At the LDA level, Ca2MgRuO6 (C2/m, no. 12) shows a DOS near EF (about ±0.4 eV) of 0.465 states/eV per atom, an electron spin polarization in an energy window around EF of 27.82 % and a maximum local spin moment of 0.990 μ_B. At the HSE06 level, the point defect Ni_Ir in MoIr3 (P63/mmc, no. 194) (1 in every 18 substituted) shows a DOS near EF (about ±0.4 eV) of 0.506 states/eV per atom. According to TM, MgCo (Fd-3m, no. 227) has a DOS near EF (about ±0.4 eV) of 0.963 states/eV per atom, an electron spin polarization in an energy window around EF of -51.55 % and a maximum local spin moment of 1.732 μ_B. According to HISS, N substituting for O (next to 4 La) in La2Ir2O7 (Fd-3m) (1 in 28) has a DOS near EF (about ±0.4 eV) of 0.189 states/eV per atom. According to PBEsol, BaPd2Cu3 (P6/mmm) has a DOS near EF (about ±0.4 eV) of 0.308 states/eV per atom. According to HSE06, a neutral Cu vacancy in YPd8Cu4 (C2/m) (26-atom cell) has a DOS near EF (about ±0.4 eV) of 0.409 states/eV per atom. At the r²SCAN level, a neutral N-on-C antisite in Ta3Nb2CN4 (P3m1) (40-atom cell) shows a DOS near EF (about ±0.4 eV) of 0.264 states/eV per atom. At the PBEsol level, Au3Cu12Zn10Ag2 (Fmm2) (middle pair) shows a DOS near EF (about ±0.4 eV) of 0.303 states/eV per atom. According to HSE06, BaSr3La2O6 (C2, no. 5) has a DOS near EF (about ±0.4 eV) of 0.224 states/eV per atom. According to HSE12s, ordered Ta0.25Nb0.75Se2 (P-3m1, no. 164) has a DOS near EF (about ±0.4 eV) of 0.462 states/eV per atom. At the LDA level, Co substituting for Ni in Ca2Ni6GeC (R-3m) (1 in 24) shows a DOS near EF (about ±0.4 eV) of 0.548 states/eV per atom. According to PBEsol, the point defect P_V (q = 0) in orthorhombic PVO4 (Cmcm, no. 63) (supercell of 36 atoms) (remark: not the ground state) has a DOS near EF (about ±0.4 eV) of 0.381 states/eV per atom, an electron spin polarization in an energy window around EF of 99.99 %, a cell spin magnetic moment of 10 μ_B and a maximum local spin moment of 1.643 μ_B. At the PBEsol level, the point defect Si_Ge (9-fold site) in LaRh6Ge4 (P-6m2, no. 187) (Si doping level: 12.5%) shows a DOS near EF (about ±0.4 eV) of 0.404 states/eV per atom. At the PBEsol level, the point defect Te_Se (5-fold site) in IrIn6Se2S (P1, no. 1) (1 in every 6 substituted) shows a DOS near EF (about ±0.4 eV) of 0.219 states/eV per atom. At the HSE06 level, the point defect S_B in Ta3B2 (P4/mbm, no. 127) (1 in every 12 substituted) shows a DOS near EF (about ±0.4 eV) of 0.195 states/eV per atom. At the LDA level, the point defect Va_Se (q = 0) (site 5 of 5) in NbMo3S3Se5 (Cm, no. 8) (supercell of 24 atoms) shows a DOS near EF (about ±0.4 eV) of 0.435 states/eV per atom. At the OFR2 level, the point defect Va_Mg (q = 0) in Mg2Ni3Si (R-3m, no. 166) (supercell of 24 atoms) shows a DOS near EF (about ±0.4 eV) of 0.520 states/eV per atom. At the BEEF-vdW level, Ba3Sc2ZrO9 (P-3m1, no. 164) shows a DOS near EF (about ±0.4 eV) of 0.839 states/eV per atom. At the HSE06 level, ZrPtNi4 (F-43m, no. 216) shows a DOS near EF (about ±0.4 eV) of 0.548 states/eV per atom. At the LDA level, Ge2SbS3 (P-1, no. 2) shows a DOS near EF (about ±0.4 eV) of 0.198 states/eV per atom. According to r²SCAN, a neutral Sc-on-Ag antisite (next to 5 Ag, 3 Sc and 2 Y) in YScAg4 (Cmmm) (36-atom cell) has a DOS near EF (about ±0.4 eV) of 0.500 states/eV per atom. At the r²SCAN level, Ca3YPd4 (P4/mmm, no. 123) shows a DOS near EF (about ±0.4 eV) of 0.384 states/eV per atom. According to SCAN+rVV10, the point defect Va_V (q = 0) (14-fold site) in V5GaB2 (I4/mcm, no. 140) (supercell of 32 atoms) has a DOS near EF (about ±0.4 eV) of 0.534 states/eV per atom. According to HSE06, a two-dimensional (2D) nanosheet of Ti2SiAsTe2 has a DOS near EF (about ±0.4 eV) of 0.255 states/eV per atom.